First-principles data

LaY2Lu3O9 (space group Cm), neutral La interstitial, 30-atom cell; DFT-r2SCAN; largest atomic shift in the host crystal: 0.575 Å
TaNb6C3N4 (space group Cm), neutral B interstitial, 42-atom cell, from the pure elements; vdW-DF (remark: doubtful: it includes the strain energy of another functional's geometry); E_f: -1.20 eV
TiAgZnIn (space group P4mm), (110) surface plane, 8.4 Å film; DFT-r2SCAN; near-Fermi-level density of states (DOS, window half-width ≈ 0.2 eV): 0.659 states/eV per atom
Sr4GeS5 (space group I4), substitutional In impurity at the Sr site, 1 in 16; evGW@r2SCAN (remark: doubtful: the cells may differ in a second way, such as a distortion that only some of them made, so their differences needn't come from the stated change); theoretical largest gap near EF: 1.591 eV; theoretical E_gap (HOMO-LUMO): 1.591 eV
ScZrZn2 (space group Fm-3m), neutral Zn-on-Sc antisite, 32-atom cell; DFT-PBEsol; near-Fermi-level density of states (DOS, window half-width ≈ 0.4 eV): 0.768 states/eV per atom
La3InGe (space group Fmmm); DFT-r2SCAN; length of lattice vector a: 7.437 Å; b: 9.667 Å; cell length c: 16.69 Å; crystallographic density Dx: 6.690 g/cm³; mean nearest-neighbour distance: 3.118 Å; minimum distance between any two atoms: 2.895 Å
TiVMoCo (space group P4mm); DFT-PBEsol; average volume per atom: 13.4 Å3/atom
ilmenite CdSnO3 (space group R-3), Al substituting for Cd, 1 in 8; DFT-r2SCAN; substitution energy E_sub: -2.24 eV
L12 Pt3Sn (space group Pm-3m); r2SCAN+SOC; near-Fermi-level density of states (DOS, window half-width ≈ 0.4 eV): 0.323 states/eV per atom
Ge2Si7C (space group R3m), (11-20) surface, 7.5 Å film; DFT-r2SCAN; near-Fermi-level density of states (DOS, window half-width ≈ 0.2 eV): 0.285 states/eV per atom
NbCo3Al2 (space group P4/mmm), substitutional Ge impurity at the Al site, 1 in 8; HSE12s; near-Fermi-level density of states (DOS, window half-width ≈ 0.4 eV): 0.286 states/eV per atom
TaTe2 (space group R3m), freestanding sheet, 1 layer; DFT (LDA) (remark: doubtful: it includes the strain energy of another functional's geometry); formation energy from the elements: -0.25 eV per atom
Ga2AlN3 (space group P31m), substitutional In impurity at the Ga site (site 1 of 2), 1 in 12; vdW-DF2 (remark: doubtful: it includes the strain energy of another functional's geometry); substitution energy E_sub: 1.63 eV
AcOCl (space group P4/nmm), neutral O-site vacancy, 24-atom cell, from the pure elements; DFT-HSE06 (remark: doubtful: it includes the strain energy of another functional's geometry); E_f: 6.77 eV
HfZrVS6 (space group P312), freestanding sheet, 1 layer; rVV10; mean nearest-neighbour distance: 2.466 Å; vertical distance between the top and bottom atoms: 2.893 Å; length of lattice vector a: 6.191 Å
CrCo (space group Pmma); DFT-PBEsol; near-Fermi-level density of states (DOS, window half-width ≈ 0.4 eV): 1.135 states/eV per atom
Pt3TeSe5, freestanding sheet; DFT-r2SCAN (remark: doubtful); ionization potential: 5.92 eV
SrCa2ZnN (space group Pmmm); optPBE-vdW; near-Fermi-level density of states (DOS, window half-width ≈ 0.4 eV): 0.708 states/eV per atom
Y5Ag (space group P4/mmm), (110) surface plane, 10.0 Å film; BLYP (remark: doubtful: it includes the strain energy of another functional's geometry); γ_surf: 0.78 J m-2
AuSnBi (space group F-43m), neutral antisite Au on the Sn sublattice, 24-atom cell, from the pure elements; DFT-r2SCAN (remark: doubtful); E_f: 0.38 eV
Y2Au (space group Pnma), substitutional Cd impurity at the Au site, 1 in 8; r2SCAN+SOC; near-Fermi-level density of states (DOS, window half-width ≈ 0.4 eV): 0.746 states/eV per atom
YScFe2CGe2 (space group Cm), neutral native Y interstitial, 28-atom cell; DFT-HSE06; near-Fermi-level density of states (DOS, window half-width ≈ 0.4 eV): 0.340 states/eV per atom
TaWReS6, freestanding sheet; rev-vdW-DF2; electron affinity: 4.68 eV
CaNiSi2 (space group P63/mmc), (11-20) surface, 3.8 Å film; HISS (remark: doubtful: it includes the strain energy of another functional's geometry); γ_surf: 1.23 J m-2
BaMg2AuAg (space group I4mm), (100) surface plane, 6.7 Å film; DFT (LDA) (remark: doubtful: it includes the strain energy of another functional's geometry); γ_surf: 0.98 J m-2
Ir2YO6 (space group P-31m); HISS; average volume per atom: 12.3 Å3/atom
δ-AuSn, substitutional Ga impurity at the Au site, 25% Ga; mBEEF; near-Fermi-level density of states (DOS, window half-width ≈ 0.4 eV): 0.386 states/eV per atom
Ba4In2O (space group P2_1/m), neutral antisite In on the Ba sublattice (site 1 of 3), 28-atom cell, from the pure elements; DFT-HSE06 (remark: doubtful: it includes the strain energy of another functional's geometry); E_f: 1.41 eV
Ba2Mg6Ga3 (space group P31m), substitutional Pb impurity at the Ga site, 1 in 9; DFT-PBEsol; substitution energy E_sub: -0.42 eV
Nb3WV2C6 (space group Pm); r2SCAN+SOC; near-Fermi-level density of states (DOS, window half-width ≈ 0.4 eV): 0.430 states/eV per atom
TaSe2 (space group P-6m2), substitutional Sn impurity at the Se site (site 1 of 4), 1 in 32; r2SCAN+D3(BJ) (remark: doubtful: the cells may differ in a second way, such as a distortion that only some of them made, so their differences needn't come from the stated change); length of lattice vector a: 3.452 Å; cell length c: 25.53 Å; lattice volume change on a per-atom basis: -0.369 %
Ra2PdO3 (space group Immm); HSE12s; theoretical bandgap: 1.93 eV